| Crystal | System | Method | Remark | E_ads (negative if bound) [eV] | Change in adsorption energy relative to the clean surface (positive = weaker binding) [eV] |
|---|---|---|---|---|---|
| NiCp2 adsorbed on Ni-terminated δ-Ni2Si(100) (axes b < a < c) precovered with 6.4 CH3 per nm² | 1.57 nm² surface supercell | rev-vdW-DF2 | this method missed its lab check on clean surfaces | -0.94 | 0.80 |